Calculated properties

BeCd2HgTe4 in I-42m / rMS-RPBEl / formation energy from the elements -0.37 eV/atom
O$_8$Sr$_2$Zr$_3$ in C2/m / r²SCAN+D3(BJ) / formation energy from the elements -3.60 eV/atom
RhNbO4 in P2/c / MACE-MPA-0 (machine-learned potential) / formation energy from the elements -1.89 eV/atom
Bi$_6$CeLa$_2$Sn$_3$ in C2/m / PBEsol+SOC (remark: doubtful: it includes the strain energy of another functional's geometry) / formation energy from the elements -0.57 eV/atom
CdS$_3$SeZn$_3$ in Cm / hybrid DFT (HSE06) / formation energy from the elements -0.89 eV/atom
AsBa$_2$GeN in P2$_1$/m / hybrid DFT (HSE06) / formation energy from the elements -0.77 eV/atom
Al$_2$NiRh in Fm$\bar{3}$m / PET-OMat-S (machine-learned potential) / formation energy from the elements -0.82 eV/atom
HfMoN in P4/nmm / optB88-vdW (remark: doubtful: it includes the strain energy of another functional's geometry) / formation energy from the elements -1.43 eV/atom